Computed values

| Crystal | Symmetry | Case | Functional | Remark | Result | expt. |
|---|---|---|---|---|---|---|
| Al₃AsP₂ | Imm2 | (010) surface plane, 5.9 Å film | HSE06@PBE | - | calculated Eg 0.88 eV | - |
| Al₄CuIr | I422 | - | PET-MAD-S 1.6 (machine-learned potential) | - | bulk modulus B0 124 GPa | - |
| CaCd2P2 | P-3m1 | (11-20) surface, 6.4 Å film | DFT (PBE) | - | electron affinity (EA) 3.98 eV | - |
| AgTi | P4/nmm | (110) surface plane, 6.0 Å film | WC | - | workfunction 3.75 eV | - |
| TiNiSi2 | Pmn21 | - | WC | - | density of states within about 0.2 eV of the Fermi energy 0.358 states/eV per atom | - |
| AlBGaInP₄ | Pm | - | SCAN | doubtful: it includes the strain energy of another functional's geometry | formation energy from the elements -0.30 eV/atom | - |
| CdO₆Zn₅ | P3m1 | substitutional Y impurity at the Zn site (site 2 of 5), 1 in 15 | DFT (PBE) | - | lattice parameter along the a axis 3.367 Å; unit cell dimension c 16.32 Å; average bond length at the dopant site (4 nearest neighbors) 2.178 Å; relative change in volume per atom 2.718 % | - |
| CdMgS₄Zn₂ | P3m1 | (112̄0) surface plane, 7.8 Å film | DFT (PBE) | - | ionization energy 6.29 eV | - |
| CaSO4 | P6222 | neutral Ca vacancy, 36-atom cell | DFT (PBEsol) | - | total magnetic moment per cell 2 μB; largest atomic spin magnetic moment 0.164 μB | - |
| As₂Ga₃N | P3m1 | - | DFT (LDA) | - | density of states within about 0.2 eV of the Fermi energy 0.093 states/eV per atom | - |
| wurtzite aluminium nitride | P6₃mc | substitutional In impurity at the Al site, 1 in 24 | DFT (PBEsol) | - | calculated largest gap near EF 3.704 eV; calculated gap between the highest occupied and lowest unoccupied levels 3.704 eV | undoped AlN (adamantine, P63mc): band gap = 6.2 eV (300 K) |
| perovskite MgGeO3 | Pnma | (001) surface, 9.9 Å film | DFT (r2SCAN) | - | surface energy σ 1.53 J/m2 | - |
| B1 common salt | - | (110) surface plane, 21.8 Å film | PBE+D4 | - | electron affinity (EA) 1.90 eV | NaCl (rock salt, Fm-3m): electron affinity = 0.5 eV (single crystal, from lowering of Na work function at Na colloids in NaCl, photoconductivity versus photoemission threshold) |
| MgCoGeO4 | Imma | In substituting for Mg, 1 in 4 | DFT (PBE) | doubtful | total magnetic moment per cell 0.001 μB; largest atomic spin magnetic moment 2.472 μB | - |
| GaHg₂In₃Se₈ | C2 | - | DFT (r2SCAN) | - | crystal density 5.963 g cm⁻³; average nearest-neighbor distance 2.552 Å; lattice parameter along the a axis 8.431 Å; b lattice parameter 11.34 Å; unit cell dimension c 8.434 Å; lattice parameter β (conventional cell) 90.01 deg | - |
| LiMgH3 | R3c | (11-20) surface, 7.4 Å film | DFT (PBE) | - | ionization energy 5.36 eV | - |
| AlCu₂InSe₄ | P3̄m1 | (112̄0) surface plane, 5.9 Å film | DFT (LDA) | - | ionization energy 5.67 eV | - |
| corundum-type indium sesquioxide | - | (0001) surface plane, 7.4 Å film | r2SCAN+rVV10 | - | ionization energy 6.89 eV | In2O3 (Ia-3): ionisation energy = 8.15 eV |
| thorium dodecaboride | Fm3̄m | (001) surface plane, 7.6 Å film | DFT (r2SCAN) | - | surface energy σ 3.66 J/m2 | - |
| ZrSn3S8 | C2/m | sheet, 2 layers | DFT (LDA) | - | electron affinity (EA) 6.15 eV | - |
| ordered AlP₀.₇₅As₀.₂₅ | R3m | (112̄0) surface plane, 3.9 Å film | DFT (PBE) | - | ionization energy 5.93 eV | - |
| Ga4Te3S | P3m1 | Bi substituting for S, 1 in 4 | PBE+D3(BJ) | doubtful: the moment doesn't fit the electron count, so bands are partly filled on this k-mesh | calculated gap between the highest occupied and lowest unoccupied levels 0.000 eV | - |
| Ge₂SeSnTe₂ | P3m1 | substitutional Cl impurity at the Te site (3-fold site), 1 in 8 | DFT (PBE) | - | lattice parameter along the a axis 4.209 Å; unit cell dimension c 10.97 Å; average bond length at the dopant site (3 nearest neighbors) 2.858 Å; relative change in volume per atom -0.703 % | - |
| calcium boride | Pm3̄m | - | DFT (PBE) | - | formation energy from the elements -0.41 eV/atom | formation enthalpy = -0.177 eV/atom (298 K) |
| GeO₆SnZn₂ | R3 | - | DFT (LDA) | - | orientationally averaged effective hole mass (harmonic average) 2.256 m_0 | - |
| disodium acetylide | I4₁/acd | (110) surface plane, 4.8 Å film | PBE+D4 | - | electron affinity (EA) 0.96 eV | - |
| AlAs₃In₄Sb₂ | Cm | - | PBEsol+D3(BJ) | - | E_mix (ref. In₅As₃Sb₂ and Al₅As₃Sb₂, both Cm) 3.621 meV atom⁻¹ | - |
| ordered W₀.₂₅Mo₀.₇₅Se₂ | P6̄m2 | neutral antisite Se on the Mo sublattice (site 2 of 2), 36-atom cell, from the pure elements | MACE-MPA-0 (machine-learned potential) | doubtful: it includes the strain energy of another functional's geometry | ΔEf 4.53 eV | - |
| C15 CaNi2 | Fd-3m | neutral Ca-on-Ni antisite, 24-atom cell, Ca-rich | PET-MAD-S 1.6 (machine-learned potential) | - | ΔEf 2.29 eV | - |
| Nb₅V₂ | C2/m | - | DFT (PBEsol) | - | lattice parameter along the a axis 9.342 Å; b lattice parameter 4.575 Å; unit cell dimension c 5.370 Å; crystal density 8.254 g cm⁻³; average nearest-neighbor distance 2.648 Å; lattice parameter β (conventional cell) 96.83 deg | - |
| PtPdGe2 | Pmn21 | (010) surface, 11.4 Å film | DFT (LDA) | - | workfunction 4.90 eV | - |
| ordered W₀.₂₅Mo₀.₇₅ | Immm | substitutional Ta impurity at the Mo site (next to 6 Mo and 2 W), 16.7% Ta | DFT (PBE) | - | density of states within about 0.4 eV of the Fermi energy 0.511 states/eV per atom | - |